Calculated properties

With DFT (r2SCAN), we obtain for Hf1 N5 Zr4 (P6₃/mmc) an E_form of -1.93 eV per atom.